First-principles data

Compound & Symmetry & Method & Remark & E$_{mix}$ (ref. HfSTe and HfSeTe, both P2/m) [meV per atom] \\
\hline
ordered HfSe$_{0.75}$S$_{0.25}$Te & Cm, No. 8 & HSE06+D3(BJ) & doubtful: it includes the strain energy of another functional's geometry & 1.420 \\